r²SCAN predicts that MnCuAl<sub>2</sub> [P4/mmm, no. 123] has a mean ε2 over 800–2500 nm (interband only, no Drude term) of 40.
r²SCAN gives Gd<sub>2</sub>Zn<sub>6</sub>Ge<sub>3</sub> [P-62m, no. 189] a mean ε2 over 800–2500 nm (interband only, no Drude term) of 21.
r²SCAN predicts that NbPdPt<sub>6</sub> [Fmmm, no. 69] has a mean ε2 over 800–2500 nm (interband only, no Drude term) of 79.
r²SCAN predicts that Y4Ag2GaAl [R-3m] has a mean ε2 over 800–2500 nm (interband only, no Drude term) of 30.